PBEsol + Landauer transport gives Ta impurity at the bcc Mo Σ9 (114)[1-10] symmetric tilt GB (on Mo sites, solute coverage 1.19 atoms/nm²) (remark: the same calculation in r2SCAN missed its lab check on pure metals' clean boundaries; may not be converged) an excess specific resistance relative to the clean boundary of -0.018 fΩ m², a specific resistance of 0.821 fΩ m², a ⟨R⟩, average electron reflection probability of 51.1 % and an area-normalised Landauer conductance, G/A of 0.6217 ×10¹⁵ S/m². PBEsol + Landauer transport predicts that N at the (11-23)[1-100] symmetric tilt grain boundary in hcp Ru (interstitial, 3.63 solute atoms per nm²) (remark: the same calculation in r2SCAN missed its lab check on pure metals' clean boundaries; may not be converged) has an excess specific resistance relative to the clean boundary of -0.015 fΩ m², a specific resistance of 0.633 fΩ m², a ⟨R⟩, average electron reflection probability of 52.3 % and an area-normalised Landauer conductance, G/A of 0.8263 ×10¹⁵ S/m².